First-principles data

Crystal & Space group & System & Functional & Distance from the V atom to its nearest neighbour, Te (charge -1) [Å] & Displacement of the V atom from the lattice site (charge -1) [Å] \\
\hline
rhombohedral Sb2Te3 & R-3m & vanadium (V, which isn't a vacancy) on Sb's site & r2SCAN+rVV10 & 2.83 & 0.22 \\